DFT results

We ran GGA-PBEsol on a (110)-cut slab of InPbTe2 (slab thickness ca. 13 Å, Miller indices {100} referred to the underlying cubic lattice) (remark: doubtful) and found that its density of states within about 0.2 eV of the Fermi level is 0.352 states/eV per atom.

When V_{Ta}^{0} in cubic SrTaO3 (pure-element reservoirs, 40-atom supercell) is calculated with GGA-PBEsol (remark: doubtful), the formation energy is 0.68 eV.